{"compound": "ordered Ge0.7Si0.3", "space_group": "Cm", "system": "neutral Si on the Ge site (site 4 of 7), Si-rich case, periodic cell with 30 atoms", "method": "HSE", "remark": "doubtful: it includes the strain energy of another functional's geometry", "formation energy [eV]": 0.03}
{"compound": "Al2AsBi(110)", "space_group": "I-42d", "system": "thickness t = 8.5 Å", "method": "HSE", "electron affinity [eV]": 3.88}